First-principles data

| formula | symmetry | functional | result |
|---|---|---|---|
| TlV₂S₄ | Imm2 | r²SCAN | electron density of states mass 3.4 m_e; effective density of conduction states at 300 K 1.6e+20 per cm³; distance to the next conduction band of its spin 0.09 eV; hole mass 2.9 m_e; hole density of states mass 3.3 m_e; effective density of valence states at 300 K 1.5e+20 per cm³ |
| RbAuH₂F₈ | C2/m | r²SCAN+rVV10 | electron density of states mass 8.0 m_e; effective density of conduction states at 300 K 5.7e+20 per cm³; distance to the next conduction band 0.08 eV; hole mass 4.0 m_e; hole density of states mass 6.2 m_e; effective density of valence states at 300 K 3.8e+20 per cm³ |